crystal & system & functional & remark & initial-state O 1s core-level binding energy shift relative to the O average in the defect-free film [eV] & ΔEB(O 1s, initial state) with respect to the same site in the defect-free cell [eV] \\
\hline
amorphous Ga-Zn oxide (Ga:Zn = 5:1) & O atom (bonded to 2 Ga and 1 Zn; 1.72 Å from the defect) at an O vacancy holding two H (charge +2; as one H on metal and a hydroxyl; the missing O was bonded to 3 Ga; nearest metals Ga at 1.9 Å, Ga at 2.0 Å, Ga at 2.1 Å, Zn at 3.0 Å and Ga at 3.1 Å) & r²SCAN & not checked against measurements; a learned potential made the glass; without the cell's charged background, about 0.2 eV higher per unit of positive charge; with the core hole its sign may differ & 0.53 & 0.22 \\
amorphous In-Zn oxide (In:Zn = 2:1) & O atom (bonded to 3 In; 3.76 Å from the defect) at an O vacancy (charge +2; the missing O was bonded to 3 In; nearest metals In at 2.4 Å, In at 2.5 Å, Zn at 2.8 Å, In at 3.2 Å and In at 3.4 Å) & r²SCAN & not checked against measurements; a learned potential made the glass; without the cell's charged background, about 0.2 eV higher per unit of positive charge; with the core hole its sign may differ & 0.11 & 0.07 \\